First-principles data

r2SCAN gives Sc$_{2}$Fe$_{3}$Ir (R$\bar{3}$m) (FM configuration) a density of states within about 0.2 eV of the Fermi energy of 0.387 states/eV per atom, a spin polarisation near the Fermi level of -16.56 % and a maximum spin magnetic moment on a single atom of 2.734 Bohr magnetons.
r2SCAN predicts that Ba2C2Cl (C2/c) has a density of states within about 0.2 eV of the Fermi energy of 0.380 states/eV per atom.
WC gives Sr$_{6}$Al$_{2}$O (Fm$\bar{3}$m) a density of states within about 0.2 eV of the Fermi energy of 1.238 states/eV per atom.
r2SCAN gives Hf$_{2}$CrNi (P4/mmm) (in the unit cell of Hf$_{2}$CrPt) a density of states within about 0.2 eV of the Fermi energy of 1.010 states/eV per atom, an average v$_{F}$ of 2.968 10⁵ m/s, a spin polarisation near the Fermi level of -29.39 %, a G$_{VRH}$ of 42.01 GPa, an isotropic Young's modulus in the Voigt–Reuss–Hill (VRH) scheme of 111.6 GPa and an elastic constant C$_{11}$ of 179.5 GPa.
r2SCAN gives BaAl$_{4}$ (I4/mmm) (biaxially strained by +0.75% in the (001) plane) a density of states within about 0.2 eV of the Fermi energy of 0.266 states/eV per atom, a strain energy per atom of 0.828 meV/atom and a ⟨σ$_{∥}$⟩ (tension positive) of 0.727 GPa.
SG4 predicts that W$_{4}$IrPt$_{3}$ (Fmm2) has a density of states within about 0.2 eV of the Fermi energy of 0.549 states/eV per atom.
r2SCAN gives HfZr7 (Immm) (+1.2% biaxial strain in the (100) plane) a density of states within about 0.2 eV of the Fermi energy of 0.978 states/eV per atom, a strain energy per atom of 4.302 meV/atom and a ⟨σ$_{∥}$⟩ (tension positive) of 2.526 GPa.
PBEsol predicts that TiNi$_{2}$Pt (P4/mmm) (biaxially strained by -1.5% in the (001) plane) (remark: doubtful: the average over energy may be far from the value at the Fermi level itself, and can even change the other way) has a density of states within about 0.2 eV of the Fermi energy of 0.262 states/eV per atom.
HSE06 predicts that Cu$_{4}$AgAl$_{5}$ (P4/mmm) (uniaxial strain ∥ [110]: +2.4%, transverse dimensions constant) has a density of states within about 0.2 eV of the Fermi energy of 0.258 states/eV per atom, a strain energy per atom of 5.170 meV/atom and a uniaxial stress (tension positive) of 4.654 GPa.
r2SCAN+SOC predicts that L12 Pt$_{3}$Sn (Pm$\bar{3}$m) has a density of states within about 0.2 eV of the Fermi energy of 0.331 states/eV per atom and an average v$_{F}$ of 2.594 10⁵ m/s.
r2SCAN+D3(BJ) predicts that Nb$_{2}$Se (P4/nmm) has a density of states within about 0.2 eV of the Fermi energy of 0.594 states/eV per atom.
LAK gives HgSnBi$_{2}$ (P4/mmm) (remark: doubtful) a density of states within about 0.2 eV of the Fermi energy of 0.476 states/eV per atom and an average v$_{F}$ of 8.287 10⁵ m/s.
MS2 predicts that CsCl-type YSb has a density of states within about 0.2 eV of the Fermi energy of 0.824 states/eV per atom.
PBEsol+SOC gives rutile VO2 (P42/mnm) (+2.4% uniaxial strain along [110]) a density of states within about 0.2 eV of the Fermi energy of 0.533 states/eV per atom, a maximum spin magnetic moment on a single atom of 1.062 Bohr magnetons and a maximum magnitude of the site-projected orbital moment of 0.024 Bohr magnetons.
PBEsol gives In4BP5 (R3m) a density of states within about 0.2 eV of the Fermi energy of 0.033 states/eV per atom.
LDA gives ordered NiZr$_{0.5}$Ti$_{0.5}$ (C2/m) (P = 5 GPa) a density of states within about 0.2 eV of the Fermi energy of 0.650 states/eV per atom.